DFT results

| Crystal | Case | Functional | Remark | Log10 of the uptake rate on Ru(0001) over that on GaN (150 °C) | Log10 of the uptake rate on Ru(0001) over that on GaN (250 °C) | Log10 of the uptake rate on Ru(0001) over that on GaN (350 °C) |
|---|---|---|---|---|---|---|
| bare Ru(0001) versus GaN(0001), with OH on three in four of the top Ga atoms and H2O on the rest | initial uptake of bis(ethylcyclopentadienyl)ruthenium with no inhibitor, precursor at 10 Pa | transition-state theory on rev-vdW-DF2//r2SCAN+rVV10 (no better than guessing on published processes) | this method missed its lab check on sticking probabilities; first steps on ideal surfaces, not a film's selectivity; the slab has a lower form; this approach missed its lab check on selectivity; uptake on GaN may be too low; uptake on Ru(0001) may be too high | 27.6 | 23.4 | 20.5 |